Computed values

formula	space group	case	functional	result
SrMgNi(PO4)2	P-1	at 300 K	r²SCAN+U	a-axis phonon thermal conductivity κ<sub>ph</sub> 3.2 W/m·K; lattice thermal conductivity along [010] 2.3 W/m·K; lattice thermal conductivity κ<sub>l</sub> in the c direction 2.4 W/m·K
GaCr<sub>3</sub>HfSe<sub>8</sub>	No. 160	-	r²SCAN	rms displacement of Se along c at 298 K 0.090 angstrom; root mean square atomic displacement (Se, ⊥ c, 298 K) 0.088 angstrom
orthorhombic lithium superoxide	-	-	r²SCAN	averaged Li self-IFC 55 N/m; averaged O self-IFC 279 N/m
trirutile zinc tantalate	-	conduction electrons	r²SCAN + spin-orbit coupling	Seebeck coefficient α for a doping density of 1e+18/cm³ at 900 K -789 μV K⁻¹; Seebeck coefficient α for a doping density of 1e+19/cm³ at 900 K -590 μV K⁻¹; Seebeck coefficient α for a doping density of 1e+20/cm³ at 900 K -392 μV K⁻¹; Seebeck coefficient α for a doping density of 1e+21/cm³ at 900 K -193 μV K⁻¹